Simulation summary

RuRh₂Ga₃ in P4/mmm, #123, (110) slab, slab thickness = 8.5 Å by HSE06 -> vacuum work function 4.72 eV
Mg₃WN₃ in Cmcm, #63, (001) slab, slab thickness = 4.4 Å by HSE06 -> ionisation energy 3.09 eV
Cd₂Zn₂S₃Te in R3m, #160, (11-20) slab, slab thickness = 8.1 Å by GAM -> calculated E_gap 1.70 eV
PtNi₅ in P4/mmm, #123, (110) slab, slab thickness = 5.5 Å by r²SCAN -> total magnetic moment per atom 0.76 μB per atom
CoNi₂Ga₃ in P4/mmm, #123, (101) slab, slab thickness = 10.7 Å by PBEsol -> vacuum work function 4.38 eV
CoSn2 in I4/mcm, (101) surface, 10.2 Å film by PBEsol -> density of states within about 0.2 eV of the Fermi energy 0.750 states/eV per atom
InAl₂NAs₂ in P3m1, #156, (11-20) slab, slab thickness = 7.7 Å by N12-SX -> electron affinity (EA) 3.88 eV
Pt₅S₄Se₆ in P3m1, #156, neutral selenium-on-platinum antisite defect (Se_Pt) (site 2 of 5), supercell size: 60 atoms by r2SCAN+D3(BJ) -> average outward displacement of the defect's nearest neighbors 0.136 angstrom, maximum change in position of a host atom 0.171 angstrom
Sr₂AsCl in R-3m, #166, (11-20) slab, slab thickness = 6.7 Å by LDA -> electron affinity (EA) 2.68 eV
PtAu₂Zn in P4/mmm, #123, gold-site nickel (Ni_Au), 1/16 substitution by PET-OMat-S (machine-learned potential) -> substitutional energy 0.07 eV
Sr₄Ir₂CdIn₃ in Cm, #8 by MACE-MPA-0 (machine-learned potential) -> E_form -0.35 eV atom⁻¹
Fe₂Co₂Al₇ in C2/m, #12, (010) slab, slab thickness = 11.1 Å by r²SCAN -> total magnetic moment per atom 0.54 μB per atom